Calculated properties

| compound | space group | method | remark | total magnetic moment per atom [μB per atom] |
|---|---|---|---|---|
| trigonal Pb2BaF6 | P-3m1 | r2SCAN+rVV10 | - | 0.00 |
| V4NiB4 | C2/m | r²SCAN | - | 0.00 |
| orthorhombic Bi28Sn11Sr28K4 | P222 | r2SCAN+rVV10 | - | 0.00 |
| orthorhombic Cs2GeCl2F2 | Fmm2 | r2SCAN+rVV10 | - | 0.00 |
| orthorhombic TaCsB2O6 | Pmn2_1 | r²SCAN | - | 0.00 |
| monoclinic PrNaP2S6 | P2_1/c | r²SCAN | 4f moments left out | 0.00 |
| monoclinic HfSeS | P2_1/m | r2SCAN+rVV10 | - | 0.00 |
| tetragonal AlGaHgSiAs4 | P-42_1m | HSE | - | 0.00 |
| Sb4B2O9 | P21212 | HSE | - | 0.00 |
| tetragonal GaHg2LiS4 | I-42m | HSE06+D3 | - | 0.00 |
| AlSbO4 | P2/c | HSE | - | 0.00 |
| monoclinic ZnCu4Pt2 | C2/m | r²SCAN | - | 0.00 |